{"formula": "hexagonal PdPb intermetallic", "sg": "P6₃/mmc", "xc": "r²SCAN, Reuss's bound at 300 K", "BR (300 K, r2SCAN) [GPa]": 85.3}
{"formula": "trigonal CaSc₂Se₃ (calcium scandium selenide)", "sg": "P-3m1", "xc": "r2SCAN", "compression modulus [GPa]": 73}
{"formula": "monoclinic NiAg₂GeO₄", "sg": "P2/m", "case": "temperature: 300", "xc": "r²SCAN+U", "relative weight of four-phonon processes in the scattering of heat-conducting phonons at room temperature (r2SCAN+U Boltzmann transport) [%]": 15.8, "r2SCAN+U BTE phonon MFP at 50% thermal conductivity accumulation at room temperature [nm]": 52.5}
{"formula": "paracostibite (cobalt sulfoantimonide)", "xc": "r2SCAN", "compression modulus [GPa]": 122}
{"formula": "orthorhombic barium pyrocarbonate (BaC₂O₅)", "sg": "Pna2₁", "xc": "HSE06", "V/N [Å^3/atom]": 14.7}
{"formula": "tetragonal K₃Cu₂MgF₉ (potassium copper magnesium fluoride)", "sg": "P4/nbm", "xc": "r2SCAN", "calculated bandgap energy [eV]": 1.25}
{"formula": "tetragonal BeSnP₂ (beryllium tin phosphide)", "sg": "P-4m2", "xc": "r2SCAN", "calculated density [g/cm3]": 3.93, "energy above the convex hull of competing phases [meV/atom]": 18, "atomisation energy per atom [eV atom⁻¹]": 3.74}
{"formula": "SrIn2S4", "sg": "Fddd", "xc": "r²SCAN with the gap of HSE06, with independent particles", "Im(ñ) of the film at 193 nm": 1.38, "Re(ñ) of the film at 193 nm": 2.71}